With PBE+D3, we obtain for Al4PAs3 (Pc) (remark: doubtful) an electron band mass of 0.32 m0.
With r2SCAN, we obtain for PbAl2HfO6 (P4/mmm) (at 4 GPa) an electron band mass of 0.56 m0.
With LDA, we obtain for In2SeS (P-6m2) (remark: doubtful: the gap is so narrow that the bands may be inverted) an electron band mass of 0.06 m0.
Calculations on HgZnS2 (P3m1) (at 3 GPa) with PBEsol yield an electron band mass of 0.07 m0.
Calculations on GaB3N4 (Imm2) (at 3 GPa) with r2SCAN+D3(BJ) yield an electron band mass of 0.49 m0.
Calculations on cubic hafnia with PBE yield an electron band mass of 0.82 m0.
Calculations on LaBiAl2O6 (P42/mcm) (at 4 GPa) with PBEsol yield an electron band mass of 0.45 m0.
With PBEsol, we obtain for GaAlN2 (Cm) an electron band mass of 0.24 m0.
With PBE, we obtain for CaWO4 (I41/a) (at 6 GPa) an electron band mass of 3.50 m0.
Calculations on Mg3Cd4HgSe8 (Pm) (+2% biaxial strain in the (010) plane, other dimensions held) with LDA yield an electron band mass of 0.08 m0.
Calculations on pyrochlore indium germanate with PBE yield an electron band mass of 0.17 m0.
Calculations on cubic gallium nitride with r2SCAN yield an electron band mass of 0.17 m0. In the lab, GaN (F-43m) shows an electron mass of 0.15 m_e (zincblende).
Calculations on WMoS2Se2 (Pm) (-1.5% biaxial strain in the (001) plane, other dimensions held) with GFN1-xTB (tight binding) yield an electron band mass of 0.70 m0.
With PBEsol, we obtain for calcite-type indium borate (-3% biaxial strain in the (10-10) plane) an electron band mass of 0.44 m0.
With LDA, we obtain for MgSn3O4 (P4mm) an electron band mass of 0.44 m0.
With PBEsol, we obtain for SrMgHfTiO6 (Pmm2) an electron band mass of 0.77 m0.